| Formula | Symmetry | Case | Method | Result |
|---|---|---|---|---|
| monoclinic ordered Ge₀.₅Si₀.₅O₂ | C2 | uniaxially strained by -0.75% along [100] | PET-MAD-S 1.6 (machine-learned potential) | strain energy 0.170 meV atom⁻¹; tension-positive uniaxial stress -0.465 GPa |
| cubic MnTe₂ | Pa3̄ | (110) plane strained biaxially by +3% | MACE-MPA-0 (machine-learned potential) | strain energy 8.548 meV atom⁻¹; mean in-plane stress σ∥ (positive = tensile) 1.748 GPa |
| ordered Ge₀.₅Sn₀.₅Se₂ | - | atomically thin sheet, in-plane εxx = εyy = +2.4% | PET-OMAD-S (machine-learned potential) | strain energy 11.56 meV atom⁻¹; average in-plane stress (tensile positive) 1.819 N/m |
| MnFePtNi | Pmmm | +2.4% biaxial strain in the (001) plane | PET-OMat-S (machine-learned potential) | strain energy 7.280 meV atom⁻¹; mean in-plane stress σ∥ (positive = tensile) 2.461 GPa |